r²SCAN on r²SCAN+rVV10 geometries gives a surface O atom (bonded to H and 2 La, and to Ta of the adsorbate; donating an H bond to O; 0.1 Å above the adsorbate-free surface's top heavy atom) beside the adsorbed product of the step O-H* + Ta(NMe2)5 → O-Ta(NMe2)4* + HNMe2 on (0001) face of hexagonal-phase La$_2$O$_3$ after hydroxylation, with OH at an areal density of 10.0 nm⁻² (adsorbate coverage of 0.83 per nm²) (remark: one of several forms of this termination; the surface is metastable, as it has a lower form; the product may have lower forms) an O Bader charge (ground state) of -1.32 e.
r²SCAN on r²SCAN+rVV10 geometries gives a surface O atom (bonded to 2 Ti, and to Si of the adsorbate; 0.1 Å above the adsorbate-free surface's top heavy atom) beside reacted SiH2Cl2 (split into ClH2Si (on O and Ti) and Cl (on Ti)) on clean anatase TiO$_2$(101) (adsorbate coverage of 0.86 per nm²) (remark: other products may be lower) an O Bader charge (ground state) of -1.46 e and a Bader charge on O in the core-hole state, including the charge of the hole of -0.88 e.
r²SCAN on r²SCAN+rVV10 geometries gives a surface O atom (bonded to 3 Hf, and to Ru of the adsorbate; 1.4 Å below the adsorbate-free surface's top heavy atom) beside intact adsorbed RuO4 on ($\bar{1}$11) face of monoclinic-phase HfO$_2$ hydroxylated to 2.3 terminal and 2.3 bridging OH nm⁻² with 2.3 coadsorbed H$_2$O nm⁻² (adsorbate coverage of 0.76 per nm²) (remark: a bond of the surface opens) an O Bader charge (ground state) of -1.24 e and a Bader charge on O in the core-hole state, including the charge of the hole of -0.80 e.
r²SCAN on r²SCAN+rVV10 geometries gives a surface O atom (bonded to H and Zr; accepting an H bond from N; 0.4 Å above the adsorbate-free surface's top heavy atom) beside intact adsorbed (3-aminopropyl)triethoxysilane on hydroxylated monoclinic ZrO$_2$($\bar{1}$11) surface (4.5 bridging OH/nm²) (adsorbate coverage of 0.75 per nm²) (remark: a bond of the surface opens) an O Bader charge (ground state) of -1.29 e and a Bader charge on O in the core-hole state, including the charge of the hole of -0.79 e.
r²SCAN on r²SCAN+rVV10 geometries gives a surface O atom (bonded to Zn, and to Si of the adsorbate; accepting an H bond from O; 0.6 Å above the adsorbate-free surface's top heavy atom) beside reacted SiH2Cl2 (split into ClH2Si (on O) and Cl (on Zn)) on hydroxylated (0001) surface of wurtzite ZnO with 5.6 bridging OH groups per nm² (adsorbate coverage of 0.92 per nm²) (remark: the slab has an unscreened polarization field; other products may be lower) an O Bader charge (ground state) of -1.50 e and a Bader charge on O in the core-hole state, including the charge of the hole of -0.87 e.
r²SCAN predicts that a Sc$_\text{Ge}$ center in rutile GeO$_2$ (P4$_2$/mnm) (in the q = -1 charge state) has a mean Bader charge per atom for 6 O atoms lying 2.0 Å from the defect center of -1.31 e, a mean Bader charge per atom for 2 Ge atoms lying 2.9 Å from the defect center of 2.59 e, a mean Bader charge per atom for 4 O atoms lying 3.3 Å from the defect center of -1.30 e and a mean Bader charge per atom for 3 Ge atoms lying 3.4 Å from the defect center of 2.58 e.
r²SCAN gives a Sc$_\text{Hf}$ center in zircon-type HfSiO$_4$ (in the q = -1 charge state) a mean Bader charge per atom for 4 O atoms lying 2.1 Å from the defect center of -1.49 e, a mean Bader charge per atom for 4 O atoms lying 2.3 Å from the defect center of -1.49 e, a mean Bader charge per atom for 2 Si atoms lying 3.0 Å from the defect center of 3.19 e, a mean Bader charge per atom for 4 Hf atoms lying 3.6 Å from the defect center of 2.73 e and a Si Bader charge (one atom, 3.6 Å from the defect center) of 3.18 e.
r²SCAN on r²SCAN+rVV10 geometries predicts that a surface O atom (bonded to Ga, and to Ta of the adsorbate; 1.0 Å above the adsorbate-free surface's top heavy atom) beside reacted TaCl5 (split into Cl4Ta (on Ga and O) and Cl (on Ga)) on clean (010) surface of β-Ga$_2$O$_3$ (adsorbate coverage of 0.73 per nm²) (remark: the surface is metastable, as it has a lower form; other products may be lower) has an O Bader charge (ground state) of -1.14 e and a Bader charge on O in the core-hole state, including the charge of the hole of -0.70 e.